At the r²SCAN level, the hexagonal PrFeCo4 (20-21) surface in P-6m2 shows a γ_surf of 1.92 J m⁻².

According to r2SCAN+rVV10, the monoclinic Tl3S2 (11-1) surface in P2_1/m (remark: perhaps lowered by a distortion) has a γ_surf of 0.32 J m⁻².

According to r²SCAN, the orthorhombic Hf2Ni3Al5 (010) surface in Cmc2_1 (without spin polarization) has a γ_surf of 1.89 J m⁻².

According to r²SCAN, the tetragonal Fe5B3 (211) surface in I4/mcm has a γ_surf of 2.87 J m⁻².

According to r²SCAN, the cubic La12Ni6Zn (321) surface in Im-3 (without spin polarization) (remark: perhaps lowered by a distortion) has a γ_surf of 0.88 J m⁻².

According to r²SCAN, the monoclinic Fe2Al9 (102) surface in P2_1/c has a γ_surf of 1.39 J m⁻².

According to r2SCAN+rVV10, the rhombohedral Sb8S3 (01-15) surface in R-3m has a γ_surf of 0.50 J m⁻².

At the r²SCAN level, the rhombohedral Mn3FeSi4 (11-23) surface in R3 shows a γ_surf of 1.90 J m⁻².

According to r²SCAN, the tetragonal Sc2Au2Sn (111) surface in P4/mbm has a γ_surf of 1.20 J m⁻².

According to r²SCAN, the tetragonal HfNbO4 (310) surface in I4_1md has a γ_surf of 1.16 J m⁻².

According to r²SCAN, the cubic Na3BiO3 (310) surface in I-43m has a γ_surf of 0.40 J m⁻².

According to r2SCAN+rVV10, the monoclinic MgBe2Se3 (010) surface in Cc has a γ_surf of 0.65 J m⁻².

At the r²SCAN level, the (210) surface of zinc-blende GeSi in F-43m shows a γ_surf of 1.41 J m⁻².

At the r²SCAN level, the (20-23) surface of MnS in P63/mmc shows a γ_surf of 0.69 J m⁻².

At the r2SCAN+rVV10 level, the tetragonal ZnSiBi2 (110) surface in I-42d shows a γ_surf of 0.58 J m⁻².

At the r²SCAN level, the rhombohedral Ca2NF (0001) surface in R-3m shows a γ_surf of 0.70 J m⁻².

According to r2SCAN+rVV10, the tetragonal Al2SiS (211) surface in I-42d has a γ_surf of 1.01 J m⁻².

At the r²SCAN level, the tetragonal Mn3Co4Al (001) surface in I4/mmm shows a γ_surf of 2.22 J m⁻².

According to r²SCAN, the cubic LiCaSb (110) surface in F-43m has a γ_surf of 0.55 J m⁻².

At the r²SCAN level, the rhombohedral Ti2C (10-17) surface in R-3m shows a γ_surf of 2.16 J m⁻².

At the r²SCAN level, the monoclinic AlTeI (101) surface in P2_1/c shows a γ_surf of 0.10 J m⁻².

At the r²SCAN level, the monoclinic Mg2V2O7 (31-1) surface in C2/m shows a γ_surf of 0.72 J m⁻².

At the r²SCAN level, the (100) surface of Hf2NbAl in Fm-3m shows a γ_surf of 2.06 J m⁻².

According to r2SCAN+rVV10, the rhombohedral InSbSe2 (10-17) surface in R-3m has a γ_surf of 0.33 J m⁻².